DFT results

| Crystal | Space group | Functional | N(E) within ~0.2 eV of EF [states/eV per atom] |
|---|---|---|---|
| PbSiGe2 | Amm2 | WC | 0.088 |
| PbSiAs2 | I-42d | GGA-PBEsol | 0.049 |